Calculated properties

Na3TeF (space group Pm-3m), at 4 GPa
functional: QSGW
computed minimum direct band gap: 5.698 eV

Rb3TeH (space group Pm-3m)
functional: DFT (r2SCAN)
computed minimum direct band gap: 3.212 eV